Calculated properties

Compound	Functional	Remark	Energy change of the surface reaction, each species adsorbed on its own [eV]
surface reaction CH2NC* → CH2* + CN* on C54 TiSi2(131) (Si/Ti termination, a < b < c setting)	RPBE//rev-vdW-DF2	not checked against measurements	-0.48
NH2* + O* → NH* + OH* step on the (110) surface of RuAl with mixed Al/Ru termination	RPBE//rev-vdW-DF2	not checked against measurements	0.15